HISS run on O vacancy near the interface of SiO2 on relaxed Si0.25Ge0.75(001), 0.1 Å into the Si0.25Ge0.75 from interface 1, total charge 0, reaction: Si-Si + H2 → Si-H + H-Si (remark: one path at one site in one model; may include a change elsewhere in the stack; the reactants have a lower arrangement; not checked against measurements) finished: energy change from the isolated neutral site and gaseous H2 to the initial state = 0.16 eV
r2SCAN+rVV10 run on near-interfacial V_O center in the SiO2 (amorphous)/β-Ga2O3(-201) stack, 6.1 Å into the β-Ga2O3 from interface 1, total charge 0, reaction: the O vacancy + H2 → 2 H on its cations (remark: one path at one site in one model; the H2 is bound to the site; the start is hardly a minimum; not checked against measurements) finished: energy change from the isolated neutral site and gaseous H2 to the initial state = 2.13 eV
r2SCAN meta-GGA run on near-interface O vacancy in HfO2/Si(001), 1.1 Å into the amorphous HfO2 from interface 1, the upper (001) face of Si against HfO2, total charge 0, reaction: the O vacancy + H2 → 2 H on its cations (remark: one path at one site in one model; the bonds that change differ from those named; the reactants have a lower arrangement; not checked against measurements) finished: energy change from the isolated neutral site and gaseous H2 to the initial state = 0.40 eV
HSE06 hybrid DFT run on regular Ga–O bond near the HfO2/GaN(0001) interface, 0.0 Å into the GaN from interface 1, the Ga face, (0001), of GaN against HfO2, total charge 0, reaction: among the atoms of Ga-O + H2, a step that breaks O-Hf, O-Hf, Hf-O, Hf-O, Hf-H, Hf-O, O-Hf and H-H and forms O-H, O-Hf, Hf-O, O-Hf, Hf-O, Hf-O, Hf-H and Hf-O (remark: one path at one site in one model; may include a change elsewhere in the stack; not checked against measurements) finished: energy change from the isolated neutral site and gaseous H2 to the initial state = 1.06 eV, energy of the final state with respect to the neutral site plus free H2 = 0.84 eV
r2SCAN+rVV10 run on regular Si-O bond near the interface of SiO2 on 4H-SiC(11-20), 0.2 Å into the 4H-SiC from interface 1, total charge 0, reaction: Si-O + H2 → Si-H + H-O (remark: one path at one site in one model; not checked against measurements) finished: energy change from the isolated neutral site and gaseous H2 to the initial state = -0.09 eV, ETS − E(site⁰) − E(H2, gas) = 3.15 eV, energy of the final state with respect to the neutral site plus free H2 = 1.72 eV
HSE06 hybrid DFT run on an O vacancy near the interface of Al2O3 on In-terminated InP(001), 0.1 Å into the amorphous Al2O3 from interface 1, the upper cation-terminated (001) face of InP against Al2O3, total charge 0, reaction: the O vacancy + H2 → 2 H on its cations (remark: one path at one site in one model; not checked against measurements) finished: energy change from the isolated neutral site and gaseous H2 to the initial state = 0.77 eV, ETS − E(site⁰) − E(H2, gas) = 1.76 eV
HISS run on interface-adjacent O vacancy for o-HfO2(100) on a-SiO2, 5.8 Å into the orthorhombic HfO2 from interface 1, total charge 0, reaction: among the atoms of the O vacancy + H2, a step that breaks Hf-H and forms Hf-H and Hf-H (remark: one path at one site in one model; the start was held apart, and is no minimum; not checked against measurements) finished: energy change from the isolated neutral site and gaseous H2 to the initial state = -0.42 eV
HSE06+D3(BJ) run on an O vacancy near the interface of amorphous Al2O3 on SnO(001), 2.7 Å into the SnO from interface 1, total charge 0, reaction: the O vacancy + H2 → 2 H on its cations (remark: one path at one site in one model; not checked against measurements) finished: energy change from the isolated neutral site and gaseous H2 to the initial state = -0.10 eV, ETS − E(site⁰) − E(H2, gas) = 1.03 eV, energy of the final state with respect to the neutral site plus free H2 = 0.09 eV